Computed values

When trigonal Sn2La3Ca [No. 164] is calculated with DFT (r2SCAN), the electronic density of states near the Fermi level (within about 0.4 eV) is 0.987 states/eV per atom.
We ran DFT-PBE on a neutral C monovacancy (site 2 of 3) in rhombohedral WZr4C5 [No. 166] (30-atom cell) and found that its electronic density of states near the Fermi level (within about 0.4 eV) is 0.291 states/eV per atom.
When a neutral O monovacancy (next to 1 Ta and 1 Ti) in tetragonal TaTiSr2O6 [No. 123] (30-atom cell) is calculated with revPBE, the electronic density of states near the Fermi level (within about 0.4 eV) is 0.275 states/eV per atom.
We ran DFT-PBE on a neutral N vacancy (next to 2 Sc and 4 Ti) in ScTi3N4 [Pm-3m] (32-atom cell) and found that its electronic density of states near the Fermi level (within about 0.4 eV) is 0.401 states/eV per atom.
We ran DFT (r2SCAN) on hexagonal RuNbB [No. 189] and found that its electronic density of states near the Fermi level (within about 0.4 eV) is 0.547 states/eV per atom.
We ran r2SCAN+D3(BJ) on fcc Ca [Fm-3m] and found that its electronic density of states near the Fermi level (within about 0.4 eV) is 1.041 states/eV per atom.
We ran DFT (LDA) on Ge at the In position in tetragonal ordered Al0.75In0.25 [No. 139] (1 in 9) (remark: doubtful) and found that its electronic density of states near the Fermi level (within about 0.4 eV) is 0.389 states/eV per atom.
When rhombohedral Hf4C3N [No. 166] (under -0.5% of biaxial strain in the (0001) plane ({111} on the underlying cubic axes)) is calculated with DFT (LDA), the electronic density of states near the Fermi level (within about 0.4 eV) is 0.157 states/eV per atom.
When a neutral Ge monovacancy in tetragonal ordered Ba0.5Sr0.5GeO3 [No. 123] (40-atom cell) is calculated with DFT-PBEsol (remark: doubtful), the electronic density of states near the Fermi level (within about 0.4 eV) is 0.430 states/eV per atom.
When a neutral Ni antisite on the Co site in cubic NiCoSi [No. 216] (24-atom cell) is calculated with DFT-PBE, the electronic density of states near the Fermi level (within about 0.4 eV) is 1.206 states/eV per atom, the spin polarization around the Fermi energy is -50.29 %, the total spin moment per cell is 10.13 μB and the largest atomic spin magnetic moment is 1.274 μB.
We ran DFT-PBEsol on a neutral In monovacancy in L12 InAg3 [No. 221] (32-atom cell) (remark: doubtful: the k-mesh, or the interpolation on it, may be too coarse) and found that its electronic density of states near the Fermi level (within about 0.4 eV) is 0.281 states/eV per atom.
When Sn at the Ge position in tetragonal ordered YTiGe0.5Si0.5 [No. 99] (1 in 4) is calculated with DFT (LDA), the electronic density of states near the Fermi level (within about 0.4 eV) is 1.068 states/eV per atom.
When orthorhombic ordered Sn0.125Ge0.875 [No. 38] is calculated with r2SCAN+rVV10, the electronic density of states near the Fermi level (within about 0.4 eV) is 0.040 states/eV per atom.
We ran DFT (r2SCAN) on a neutral N interstitial in WMo2C3 [P-6m2] (24-atom cell) and found that its electronic density of states near the Fermi level (within about 0.4 eV) is 0.172 states/eV per atom.
We ran DFT-PBEsol on Be2Mn [P63/mmc] and found that its electronic density of states near the Fermi level (within about 0.4 eV) is 0.629 states/eV per atom.
When trigonal AlInNSb [No. 156] is calculated with vdW-DF-C09, the electronic density of states near the Fermi level (within about 0.4 eV) is 0.228 states/eV per atom.
We ran optB88-vdW on Zn at the B position (next to 2 P and 2 Sb) in orthorhombic AlB3P2Sb2 [No. 35] (1 in 12) and found that its electronic density of states near the Fermi level (within about 0.4 eV) is 0.149 states/eV per atom.
When a neutral Nb interstitial in NbPt2Si3 [Pmc21] (24-atom cell) is calculated with DFT-PBEsol, the electronic density of states near the Fermi level (within about 0.4 eV) is 0.223 states/eV per atom.
When cubic Fe4ScY [No. 216] is calculated with DFT (LDA), the electronic density of states near the Fermi level (within about 0.4 eV) is 0.937 states/eV per atom, the spin polarization around the Fermi energy is -7.62 % and the largest atomic spin magnetic moment is 1.529 μB.
When tetragonal MoGeSi [No. 107] is calculated with DFT-PBEsol, the electronic density of states near the Fermi level (within about 0.4 eV) is 0.174 states/eV per atom.
We ran DFT (r2SCAN) on a neutral O monovacancy (site 6 of 6) in orthorhombic TaZrHf2O8 [No. 38] (24-atom cell) (remark: doubtful) and found that its electronic density of states near the Fermi level (within about 0.4 eV) is 0.211 states/eV per atom.
We ran DFT (LDA) on orthorhombic VTaO4 [No. 65] and found that its electronic density of states near the Fermi level (within about 0.4 eV) is 0.542 states/eV per atom, its spin polarization around the Fermi energy is 79.62 % and its largest atomic spin magnetic moment is 1.603 μB.
We ran DFT-PBEsol on a neutral Si monovacancy (3-fold site) in monoclinic Ge5Si2C5 [No. 6] (24-atom cell) and found that its electronic density of states near the Fermi level (within about 0.4 eV) is 0.163 states/eV per atom.
We ran DFT-PBEsol on monoclinic Ni3PtSi4 [No. 6] and found that its electronic density of states near the Fermi level (within about 0.4 eV) is 0.272 states/eV per atom.